CaBi2O4 [C2/m], Mg atom occupying a Bi lattice site (MgBi), 1 in every 8 substituted
functional: GGA-PBEsol
total magnetization of the cell: 1 μ_B
largest atomic spin magnetic moment: 0.139 μ_B

zinc-blende cadmium sulphide [F-43m], Ge atom occupying a S lattice site (GeS), 1 in every 16 substituted
functional: HSE
total magnetization of the cell: 2 μ_B
largest atomic spin magnetic moment: 0.531 μ_B

Cd2HfSnO6 [R3], In atom occupying a Sn lattice site (InSn), 1 in every 4 substituted
functional: LDA
remark: doubtful
total magnetization of the cell: 0.306 μ_B
largest atomic spin magnetic moment: 0.020 μ_B

NaLiPo [P4/nmm], Sb atom occupying a Po lattice site (SbPo), 1 in every 8 substituted
functional: AM05
remark: doubtful
total magnetization of the cell: 0.333 μ_B
largest atomic spin magnetic moment: 0.078 μ_B

RbLiTe [P4/nmm], neutral H in an interstitial position (H_i), 48 atoms/cell
functional: r2SCAN+D3(BJ)
total magnetization of the cell: 1 μ_B
largest atomic spin magnetic moment: 0.600 μ_B

wolframite-type scandium tantalate, H atom occupying an O lattice site (HO) (next to 2 Sc and 1 Ta), 1 in every 16 substituted
functional: r²SCAN
total magnetization of the cell: 1 μ_B

CuAsF5 [C2/c], O atom occupying a F lattice site (OF) (next to 1 As), 1 in every 20 substituted
functional: LDA
remark: not the ground state; doubtful
total magnetization of the cell: 0.000 μ_B
largest atomic spin magnetic moment: 0.000 μ_B

Cd2Zn2Se3Te [Pm], P substituting for Se (site 5 of 6), 1 in 12
functional: GGA-PBEsol
remark: doubtful: the moment doesn't fit the electron count, so bands are partly filled on this k-mesh
total magnetization of the cell: 0.549 μ_B
largest atomic spin magnetic moment: 0.128 μ_B

strontium molybdate [P21/c], vanadium atom occupying a Mo lattice site, 1 in every 4 substituted
functional: r²SCAN
total magnetization of the cell: 1 μ_B
largest atomic spin magnetic moment: 0.643 μ_B

AsSeCl, neutral Cl-site vacancy (VCl) in a sheet, 36 atoms/cell
functional: r²SCAN
remark: doubtful
total magnetization of the cell: 1 μ_B

Cd6Zn2S2AsSe5 [Pm], close pair
functional: r²SCAN
remark: doubtful
total magnetization of the cell: 0.222 μ_B
largest atomic spin magnetic moment: 0.059 μ_B
pair interaction energy (negative = attractive): -0.289 eV

In5Al3As8 [Pm], neutral As-site vacancy (VAs) (site 8 of 8), 32 atoms/cell
functional: LDA
remark: doubtful
total magnetization of the cell: 0.082 μ_B
largest atomic spin magnetic moment: 0.019 μ_B